First-principles data

WC predicts that vanadium on the tin site in SrSnO3 [#74] (1/6 substitution) (remark: doubtful: it includes the strain energy of another functional's geometry) has a substitution energy of -2.54 eV.

HSE12 predicts that YMnRuC2 [#119] has a density of states within about 0.4 eV of the Fermi level of 0.291 states/eV per atom, a spin polarisation near the Fermi level of 6.49 % and a largest spin moment on one atom of 2.861 μB.

HSE gives TiMo5PtAl [Pmm2] a volume of 15.2 Å³/atom.

r²SCAN gives antimony on the zirconium site (SbZr) in K2Li2ZrTe4 [#5] (1/4 substitution) a net spin moment of the cell of 1 μB and a largest spin moment on one atom of 0.123 μB.

GGA-PBEsol predicts that the (110) surface of WRu2Zn [Fm-3m] (6.4 Å film) has a work function of 4.86 eV.

HSE predicts that a neutral vacancy on the oxygen sublattice (VO) (site 3 of 4) in Zn2SnSi2O8 [#12] (periodic cell with 26 atoms) has a calculated widest gap near the Fermi level of 3.274 eV and a calculated gap between filled and empty levels of 3.274 eV.

MS1 predicts that BaSr2Ru3O9 [#160] has a density of states within about 0.4 eV of the Fermi level of 0.579 states/eV per atom.

r²SCAN gives a neutral vacancy on the cobalt sublattice (VCo) (12-fold site) in Co6ZrSi4 [#187] (relative to the pure elements, supercell of 33 atoms) a formation energy of 1.36 eV.

HSE gives Ba2Au2Sn (010) [#71] (film thickness 6.4 Å) (remark: doubtful: it includes the strain energy of another functional's geometry) a surface energy of 0.33 J/m2.

r²SCAN predicts that Ba5SrTiO8 [#71] has an electron effective mass of 0.65 m_e.

vdW-DF3-opt2 predicts that SiC (010) [#38] (film thickness 12.6 Å) has a work function of 4.53 eV. Measurements on SiC (4H, P63mc) find a work function of 4.5 eV.

GGA-PBEsol gives BaSbAsO6 [#149] (remark: doubtful) a hole mass (harmonic mean over directions) of 3.300 m_e.

r2SCAN+D3(BJ) gives I substituting for S (site 2 of 2) in 4H-SnS2 [P63mc] (1 in 16) a substitution energy of 0.73 eV.

HSE predicts that tantalum on the titanium site (TaTi) in TiAl7 [#10] (1/4 substitution) has a substitution energy of 0.32 eV.

GGA-PBEsol gives cobalt on the nickel site (CoNi) (site 1 of 2) in Ni4ZnO8 [#166] (1/8 substitution) (remark: not the ground state) a density of states within about 0.4 eV of the Fermi level of 0.560 states/eV per atom, a spin polarisation near the Fermi level of 10.28 %, a net spin moment of the cell of 2.011 μB and a largest spin moment on one atom of 1.448 μB.

vdW-DF-C09 predicts that the (100) surface of Y2RuF2 [I4/mmm] (5.2 Å film) (remark: doubtful: it includes the strain energy of another functional's geometry) has a surface energy of 1.72 J/m2.

mBEEF predicts that V2AlC (11-20) [#160] (film thickness 8.6 Å) (remark: doubtful: it includes the strain energy of another functional's geometry) has a surface energy of 2.86 J/m2.

r²SCAN predicts that a neutral vacancy on the oxygen sublattice (VO) (site 11 of 12) in PbBi3Fe3TiO12 [#1] (periodic cell with 40 atoms) (remark: not the ground state) has a net spin moment of the cell of 28 μB and a largest spin moment on one atom of 3.857 μB.

HSE gives KLi2Sb [#59] a calculated smallest direct gap of 1.473 eV and a hole mass (harmonic mean over directions) of 0.368 m_e.

r2SCAN-L gives Ti5NbRu6 [#71] a density of states within about 0.4 eV of the Fermi level of 0.476 states/eV per atom.

mBEEF gives the (11-20) surface of K5AuP2 [R-3m] (13.9 Å film) a calculated band gap of 0.29 eV.

vdW-DF2 predicts that Ca2LaN2 [#12] has a density of states within about 0.4 eV of the Fermi level of 0.206 states/eV per atom.

GGA-PBEsol gives PtSeTe [#12] a lattice constant a of 12.17 Å, a lattice constant b of 3.899 Å and a lattice constant c of 6.744 Å.

HISS predicts that MoAl4 (100) [#87] (film thickness 6.5 Å) has a work function of 4.74 eV.